{"compound": "Nd3Ni4As4", "space_group": "Immm", "method": "r2SCAN", "remark": "4f moments left out", "magnetic moment [μB/atom]": 0.00}
{"compound": "BaSc2RuGe", "space_group": "P4/nmm", "method": "r2SCAN", "magnetic moment [μB/atom]": 0.00}
{"compound": "YAgS2", "space_group": "Pnma", "method": "r2SCAN", "magnetic moment [μB/atom]": 0.00}
{"compound": "Ir7Zn4As6", "space_group": "Im-3m", "method": "r2SCAN", "magnetic moment [μB/atom]": 0.00}
{"compound": "CsLa2CuSe4", "space_group": "Cmcm", "method": "HSE06", "magnetic moment [μB/atom]": 0.00}
{"compound": "Y3AlThGe3O14", "space_group": "R-3m", "method": "r2SCAN", "magnetic moment [μB/atom]": 0.00}
{"compound": "quartz-type germanium dioxide", "method": "r2SCAN+U+rVV10", "magnetic moment [μB/atom]": 0.00}
{"compound": "Li4WO5", "space_group": "P-1", "method": "r2SCAN+U", "magnetic moment [μB/atom]": 0.00}
{"compound": "AlTi2TaN4", "space_group": "P63/mmc", "method": "PBEsol", "magnetic moment [μB/atom]": 0.00}
{"compound": "Zr4Ni2In5", "space_group": "P2/m", "method": "r2SCAN", "magnetic moment [μB/atom]": 0.00}
{"compound": "ZrCo2Al5", "space_group": "I4/mmm", "method": "r2SCAN", "remark": "the magnetic order is undecided", "magnetic moment [μB/atom]": 0.06}
{"compound": "Mo2GaB2", "space_group": "P4/mbm", "method": "r2SCAN", "magnetic moment [μB/atom]": 0.00}
{"compound": "Ti7N9", "space_group": "P4/mmm", "method": "r2SCAN", "magnetic moment [μB/atom]": 0.00}
{"compound": "TaGe2", "space_group": "Pnma", "method": "LDA", "magnetic moment [μB/atom]": 0.00}
{"compound": "Sc2AlTe", "space_group": "Cmcm", "method": "r2SCAN", "magnetic moment [μB/atom]": 0.00}
{"compound": "Ba7In4HfNb4O24", "space_group": "R3m", "method": "r2SCAN", "magnetic moment [μB/atom]": 0.00}
{"compound": "AlSi3C3NF", "space_group": "P-3m1", "method": "r2SCAN+rVV10", "magnetic moment [μB/atom]": 0.00}
{"compound": "4H-indium arsenide", "space_group": "P63mc", "method": "r2SCAN+rVV10", "magnetic moment [μB/atom]": 0.00}
{"compound": "Ti3Sb", "space_group": "Cmme", "method": "r2SCAN", "magnetic moment [μB/atom]": 0.00}
{"compound": "Hg2GeTe2Se2", "space_group": "C2", "method": "r2SCAN+rVV10", "magnetic moment [μB/atom]": 0.00}
{"compound": "ZnTiN2", "space_group": "Pna21", "method": "r2SCAN+rVV10", "magnetic moment [μB/atom]": 0.00}
{"compound": "Sr4Ti2SnO10", "space_group": "Cmce", "method": "HSE06", "magnetic moment [μB/atom]": 0.00}
{"compound": "LiCa2IBr2ClF", "space_group": "P21/m", "method": "r2SCAN+rVV10", "magnetic moment [μB/atom]": 0.00}
{"compound": "MnPd7", "space_group": "Fm-3m", "method": "r2SCAN", "magnetic moment [μB/atom]": 0.80}